Task: estimate the DFT-PBEsol result for N at the Rh(111)/α-quartz SiO2(0001) coincidence interface with O-terminated SiO2 (one solute atom per 0.81 nm², matched at 13:4 surface cells, rotated by 13.9°, SiO2 strained by -1.5% and -1.5%) (remark: not checked against measurements; an idealized interface, with no sites tried inside the SiO2).
Answer: solute binding energy at the most stable site relative to an interstitial site in bulk Rh, negative if bound -0.83 eV

Task: estimate the DFT (r2SCAN) result for O located at the Σ5 (001) twist grain boundary of fcc Rh (one solute atom per 0.72 nm²) (remark: this method missed its lab check).
Answer: solute binding energy at the most stable site relative to an interstitial site in bulk Rh, negative if bound -1.34 eV